Compound  Space group  Case  Functional  Formation enthalpy [eV]
Sr2Ir3CuGa4  P-4m2  neutral H_i, 30-atom cell, from the pure elements  PET-MAD-S 1.6 (machine-learned potential)  0.05